Computed values

B4NP2As in P3m1, No. 156 | GFN1-xTB (tight binding) | shear modulus (VRH average) 112.6 GPa | polycrystalline Young's modulus (Hill) 281.4 GPa | elastic stiffness coefficient c11 323.6 GPa | elastic stiffness coefficient c12 141.9 GPa | elastic stiffness coefficient c13 69.84 GPa | elastic stiffness coefficient c33 482.6 GPa
Mg2Y2O5 in P63/mmc, No. 194 | GGA-PBEsol | shear modulus (VRH average) 50.02 GPa | polycrystalline Young's modulus (Hill) 132.5 GPa | elastic stiffness coefficient c11 213.1 GPa | elastic stiffness coefficient c12 133.9 GPa | elastic stiffness coefficient c13 63.10 GPa
Pb2LaNbO6 in C2/m, No. 12 | SevenNet-l3i5+D3(BJ) (machine-learned potential) | shear modulus (VRH average) 36.32 GPa | polycrystalline Young's modulus (Hill) 97.27 GPa | Poisson's ratio (Voigt–Reuss–Hill average) 0.339 | isotropic aggregate VP 4.338 km/s | S-wave velocity of the polycrystalline material 2.140 km/s | ΘD (elastic) 286.7 K
ZrCd2Sb in I-4m2, No. 119, on the lattice of ZrZn2Sb | PET-OMAD-S (machine-learned potential) | shear modulus (VRH average) 75.33 GPa | polycrystalline Young's modulus (Hill) 198.8 GPa | elastic stiffness coefficient c11 253.4 GPa | elastic stiffness coefficient c12 193.4 GPa | elastic stiffness coefficient c13 126.8 GPa | elastic stiffness coefficient c33 258.4 GPa
CdBe2HgS4 in I-42m, No. 121 | PET-OMat-S (machine-learned potential) | shear modulus (VRH average) 32.01 GPa | polycrystalline Young's modulus (Hill) 83.08 GPa | elastic stiffness coefficient c11 93.35 GPa | elastic stiffness coefficient c12 49.35 GPa | elastic stiffness coefficient c13 55.84 GPa | elastic stiffness coefficient c33 112.1 GPa
AgSn2Se3 in Immm, No. 71 | SevenNet-0 (machine-learned potential) | shear modulus (VRH average) 17.35 GPa | polycrystalline Young's modulus (Hill) 46.95 GPa | Poisson's ratio (Voigt–Reuss–Hill average) 0.353 | isotropic aggregate VP 3.451 km/s | S-wave velocity of the polycrystalline material 1.645 km/s | ΘD (elastic) 188.1 K
LaTlInSbSe4 in P2/m, No. 10 | PET-MAD-S 1.6 (machine-learned potential) | shear modulus (VRH average) 18.30 GPa | polycrystalline Young's modulus (Hill) 47.22 GPa | Poisson's ratio (Voigt–Reuss–Hill average) 0.290 | isotropic aggregate VP 3.182 km/s | S-wave velocity of the polycrystalline material 1.729 km/s | ΘD (elastic) 184.1 K
Sc4ZrAg5 in P4/mmm, No. 123 | PET-OMAD-S (machine-learned potential) | shear modulus (VRH average) 28.24 GPa | polycrystalline Young's modulus (Hill) 76.72 GPa | elastic stiffness coefficient c11 104.8 GPa | elastic stiffness coefficient c12 80.51 GPa | elastic stiffness coefficient c13 83.22 GPa | elastic stiffness coefficient c33 108.8 GPa
Ag2TiCl6 in R-3, No. 148 | PET-MAD-S 1.6+D3(BJ) (machine-learned potential) | shear modulus (VRH average) 9.12 GPa | polycrystalline Young's modulus (Hill) 24.19 GPa | elastic stiffness coefficient c11 35.68 GPa | elastic stiffness coefficient c12 20.04 GPa | elastic stiffness coefficient c13 14.40 GPa | elastic stiffness coefficient c33 40.48 GPa
Rh5RuAl6 in Cmmm, No. 65 | SevenNet-l3i5 (machine-learned potential) | shear modulus (VRH average) 64.87 GPa | polycrystalline Young's modulus (Hill) 175.7 GPa | Poisson's ratio (Voigt–Reuss–Hill average) 0.354 | isotropic aggregate VP 6.016 km/s | S-wave velocity of the polycrystalline material 2.857 km/s | ΘD (elastic) 401.5 K
Zr2PdS6 in P-1 | SevenNet-0+D3(BJ) (machine-learned potential) (remark: doubtful: it relaxed to a cell whose proportions differ from the given one's by over 8%) | shear modulus (VRH average) 23.49 GPa | polycrystalline Young's modulus (Hill) 61.65 GPa | Poisson's ratio (Voigt–Reuss–Hill average) 0.312
GePb11 in P31m, No. 157 | PET-OMAD-S (machine-learned potential) | shear modulus (VRH average) 9.95 GPa | polycrystalline Young's modulus (Hill) 26.92 GPa | elastic stiffness coefficient c11 44.15 GPa | elastic stiffness coefficient c12 24.77 GPa | elastic stiffness coefficient c13 20.70 GPa | elastic stiffness coefficient c33 52.78 GPa
Mn2CrSi in I4/mmm, No. 139 | GGA-PBEsol (remark: doubtful) | shear modulus (VRH average) 76.39 GPa | polycrystalline Young's modulus (Hill) 205.1 GPa | elastic stiffness coefficient c11 372.2 GPa | elastic stiffness coefficient c12 101.5 GPa | elastic stiffness coefficient c13 194.5 GPa | elastic stiffness coefficient c33 237.9 GPa
CrCo7 in P-6m2, No. 187 | GGA-PBEsol (remark: doubtful) | shear modulus (VRH average) 134.4 GPa | polycrystalline Young's modulus (Hill) 339.1 GPa | elastic stiffness coefficient c11 422.6 GPa | elastic stiffness coefficient c12 163.5 GPa | elastic stiffness coefficient c13 119.7 GPa | elastic stiffness coefficient c33 477.4 GPa
Sc2SbS in R-3m, No. 166 | MACE-MPA-0 (machine-learned potential) | shear modulus (VRH average) 44.43 GPa | polycrystalline Young's modulus (Hill) 110.0 GPa | elastic stiffness coefficient c11 113.3 GPa | elastic stiffness coefficient c12 32.07 GPa | elastic stiffness coefficient c13 53.52 GPa | elastic stiffness coefficient c33 133.3 GPa
Ag7Cd in Fm-3m, on the lattice of Ag7In | r²SCAN (remark: doubtful) | shear modulus (VRH average) 17.19 GPa | polycrystalline Young's modulus (Hill) 48.58 GPa | elastic stiffness coefficient c11 103.7 GPa | elastic stiffness coefficient c44 28.93 GPa | Poisson's ratio (Voigt–Reuss–Hill average) 0.413 | isotropic aggregate VP 3.389 km/s
MgCdSe2 in P-3m1, No. 164 | GGA-PBEsol | shear modulus (VRH average) 21.88 GPa | polycrystalline Young's modulus (Hill) 59.20 GPa | elastic stiffness coefficient c11 100.3 GPa | elastic stiffness coefficient c12 52.38 GPa | elastic stiffness coefficient c13 42.44 GPa
Zn4As3P5 in P1, No. 1 | PET-OMat-S+D3(BJ) (machine-learned potential) | shear modulus (VRH average) 39.58 GPa | polycrystalline Young's modulus (Hill) 99.30 GPa | Poisson's ratio (Voigt–Reuss–Hill average) 0.255 | isotropic aggregate VP 5.317 km/s | S-wave velocity of the polycrystalline material 3.051 km/s | ΘD (elastic) 366.5 K
Ca3Cu2Cd2P4 in P-3m1, No. 164 | GGA-PBEsol | shear modulus (VRH average) 46.59 GPa | polycrystalline Young's modulus (Hill) 115.0 GPa | elastic stiffness coefficient c11 160.4 GPa | elastic stiffness coefficient c12 49.85 GPa | elastic stiffness coefficient c13 37.64 GPa
Zr3Te2Se in R32, No. 155 | PET-OMat-S (machine-learned potential) | shear modulus (VRH average) 69.51 GPa | polycrystalline Young's modulus (Hill) 171.2 GPa | elastic stiffness coefficient c11 159.4 GPa | elastic stiffness coefficient c12 58.19 GPa | elastic stiffness coefficient c13 78.49 GPa | elastic stiffness coefficient c33 228.3 GPa
Cu3Co4Ru in Cm, No. 8 | PET-OMat-S (machine-learned potential) | shear modulus (VRH average) 70.37 GPa | polycrystalline Young's modulus (Hill) 185.5 GPa | Poisson's ratio (Voigt–Reuss–Hill average) 0.318 | isotropic aggregate VP 5.301 km/s | S-wave velocity of the polycrystalline material 2.739 km/s | ΘD (elastic) 402.5 K
RbKH2I4 in I4, No. 79 | MACE-MPA-0 (machine-learned potential) | shear modulus (VRH average) 4.37 GPa | polycrystalline Young's modulus (Hill) 11.30 GPa | frequency of the highest optical mode at Γ in the computed cell 911.9 cm-1 | energy difference ΔE with respect to the I422 arrangement having 100% dissimilar-atom pairs -2.267 meV/atom | Poisson's ratio (Voigt–Reuss–Hill average) 0.292 | isotropic aggregate VP 2.065 km/s
Fe6C3N2 in R-3m | MACE-MPA-0 (machine-learned potential) (remark: doubtful: it relaxed to a cell whose proportions differ from the given one's by over 8%) | shear modulus (VRH average) 17.19 GPa | polycrystalline Young's modulus (Hill) 49.76 GPa | elastic stiffness coefficient c11 188.4 GPa | elastic stiffness coefficient c12 158.1 GPa | elastic stiffness coefficient c13 136.2 GPa | elastic stiffness coefficient c33 175.9 GPa
Al5Ga3Sb4As4 in Cm, No. 8 | GGA-PBEsol | shear modulus (VRH average) 30.06 GPa | polycrystalline Young's modulus (Hill) 76.37 GPa | Poisson's ratio (Voigt–Reuss–Hill average) 0.271 | Vickers hardness (empirical model) 4.539 GPa | isotropic aggregate VP 4.628 km/s | S-wave velocity of the polycrystalline material 2.596 km/s
In3GaS4Te2 in Cm, No. 8 | PET-OMat-S (machine-learned potential) | shear modulus (VRH average) 11.42 GPa | polycrystalline Young's modulus (Hill) 27.95 GPa | Poisson's ratio (Voigt–Reuss–Hill average) 0.224 | isotropic aggregate VP 2.735 km/s | S-wave velocity of the polycrystalline material 1.632 km/s | ΘD (elastic) 171.4 K
Sr3In2O5Te in P4/mmm | GGA-PBEsol | shear modulus (VRH average) 32.61 GPa | polycrystalline Young's modulus (Hill) 86.44 GPa | elastic stiffness coefficient c11 146.4 GPa | elastic stiffness coefficient c12 111.6 GPa | elastic stiffness coefficient c13 46.38 GPa | elastic stiffness coefficient c33 93.98 GPa
Cr3Ir7 in C2/m, No. 12 | MACE-MPA-0 (machine-learned potential) | shear modulus (VRH average) 211.6 GPa | polycrystalline Young's modulus (Hill) 517.7 GPa | Poisson's ratio (Voigt–Reuss–Hill average) 0.224 | isotropic aggregate VP 5.759 km/s | S-wave velocity of the polycrystalline material 3.436 km/s | ΘD (elastic) 470.7 K
molybdenum dioxide (MoO2) in Pa-3, No. 205 | MACE-MPA-0 (machine-learned potential) | shear modulus (VRH average) 88.64 GPa | polycrystalline Young's modulus (Hill) 237.5 GPa | elastic stiffness coefficient c11 353.5 GPa | elastic stiffness coefficient c12 193.6 GPa | elastic stiffness coefficient c44 94.95 GPa | Poisson's ratio (Voigt–Reuss–Hill average) 0.340
BaPbZr2O6 in Amm2 | SevenNet-l3i5 (machine-learned potential) | shear modulus (VRH average) 62.63 GPa | polycrystalline Young's modulus (Hill) 160.5 GPa | Poisson's ratio (Voigt–Reuss–Hill average) 0.281 | isotropic aggregate VP 5.525 km/s | S-wave velocity of the polycrystalline material 3.047 km/s | ΘD (elastic) 406.9 K
Ga7N5P2 in I-4m2, No. 119 | PET-MAD-S 1.6 (machine-learned potential) | shear modulus (VRH average) 76.82 GPa | polycrystalline Young's modulus (Hill) 195.6 GPa | elastic stiffness coefficient c11 251.6 GPa | elastic stiffness coefficient c12 62.53 GPa | elastic stiffness coefficient c13 115.2 GPa | elastic stiffness coefficient c33 205.9 GPa
Ag2Cu4Pt in Imm2, No. 44 | PET-OMAD-S (machine-learned potential) | shear modulus (VRH average) 44.34 GPa | polycrystalline Young's modulus (Hill) 121.3 GPa | Poisson's ratio (Voigt–Reuss–Hill average) 0.368 | isotropic aggregate VP 4.252 km/s | S-wave velocity of the polycrystalline material 1.945 km/s | ΘD (elastic) 274.4 K
C12H4F4I2O2 in P-1, No. 2 | r2SCAN+D3(BJ) | shear modulus (VRH average) 4.24 GPa | polycrystalline Young's modulus (Hill) 11.18 GPa | Poisson's ratio (Voigt–Reuss–Hill average) 0.318